DFT results

The (100) face of monoclinic ErO2H2Cl (space group #11) (O-terminated, with H beneath, from the bulk band edges) was studied in HSE06 (remark: 4f levels left out), where its electron affinity χ equals 1.78 eV.
A missing F atom (v_F) in monoclinic CsSiP2O7F (space group #4) was studied in r2SCAN with HSE06 band edges, where its (1+/0) thermodynamic transition level above the valence band edge equals 4.90 eV, its donor ionization energy (1+/0) equals 2.37 eV, its acceptor ionization energy (0/1-) equals 5.62 eV and its (0/1-) thermodynamic transition level below the conduction band edge equals 1.65 eV.
The (111) face of α-V2Zn2O7 (space group #15) (O-terminated, with O, O and ZnV2O beneath, from the bulk band edges) was studied in r2SCAN, where its electron affinity χ equals 5.57 eV.
Within r2SCAN, the (01-12) face of rhombohedral CaSnB2O6 (space group #148) (terminated by a half layer of O, with B, O, a half layer of O and CaSn beneath, from the bulk band edges) is found to have an electron affinity χ of 3.32 eV.
N replacing S (N_S) in rock-salt SrS (space group #225) was studied in r2SCAN+rVV10 with HSE06 band edges, where its zero-phonon energy for hole capture at a centre of charge -1 equals 1.84 eV, its relaxation energy for hole capture in charge state -1 equals 0.72 eV, its avg. phonon energy (h⁺ capture at q = -1) equals 22 meV, its lower-bound Huang-Rhys factor for capture of a hole by the defect with charge -1 equals 32.4, its classical barrier for nonradiative hole capture in charge state -1 equals 0.44 eV and its emission peak energy for radiative hole capture in charge state -1 equals 1.12 eV.
Eu replacing Ba (Eu_Ba) in rock-salt BaS (in the growth that favours it most) was studied in r2SCAN+rVV10 with HSE06 band edges (remark: further charges may be stable), where its midgap formation energy equals 0.15 eV.
The (110) surface of Gd3NbO7 (space group C2221) (ending in O over 2 O, from the bulk band edges) was studied in r2SCAN, where its ionization energy equals 6.15 eV.
Within r2SCAN+rVV10, the (110) face of cubic MnY2Se4 (space group #227) (terminated by a half layer of YSe2, with YMnSe2 beneath) is found to have an outward displacement of the outermost Y atoms relative to the slab centre of -0.41 Å.